Calculated properties

Calculations on one argon atom captured by a single vacancy in Rh in No. 225 with PBEsol on rescaled r²SCAN geometries (remark: not checked against measurements; the small cell strains the interstitial, raising its energy) yield a base-10 logarithm of the number of vacancies per host atom needed to bind half of the argon atoms at 100 °C of -100.5, a base-10 logarithm of the number of vacancies per host atom needed to bind half of the argon atoms at 400 °C of -56.0 and a base-10 logarithm of the number of vacancies per host atom needed to bind half of the argon atoms at 800 °C of -35.4.
With r2SCAN meta-GGA, we obtain for Ar trapped at a vacancy of Sc in Al3Sc in Pm-3m (remark: not checked against measurements; the small cell strains the interstitial, raising its energy) a base-10 logarithm of the number of vacancies per host atom needed to bind half of the argon atoms at 100 °C of -52.1, a base-10 logarithm of the number of vacancies per host atom needed to bind half of the argon atoms at 400 °C of -28.5 and a base-10 logarithm of the number of vacancies per host atom needed to bind half of the argon atoms at 800 °C of -17.6.
With RPBE on rescaled r²SCAN geometries, we obtain for Ar bound to the Al vacancy in NiAl in No. 221 (remark: not checked against measurements; the small cell strains the interstitial, raising its energy; the lone vacancy reconstructs, with one Ni atom moved from its own site to a site of Al) a base-10 logarithm of the number of vacancies per host atom needed to bind half of the argon atoms at 100 °C of -69.0, a base-10 logarithm of the number of vacancies per host atom needed to bind half of the argon atoms at 400 °C of -37.8 and a base-10 logarithm of the number of vacancies per host atom needed to bind half of the argon atoms at 800 °C of -23.3.
With RPBE on rescaled r²SCAN geometries, we obtain for Ar bound to the Ru vacancy in RuAl in No. 221 (remark: not checked against measurements; the small cell strains the interstitial, raising its energy) a base-10 logarithm of the number of vacancies per host atom needed to bind half of the argon atoms at 100 °C of -77.3, a base-10 logarithm of the number of vacancies per host atom needed to bind half of the argon atoms at 400 °C of -42.8 and a base-10 logarithm of the number of vacancies per host atom needed to bind half of the argon atoms at 800 °C of -26.8.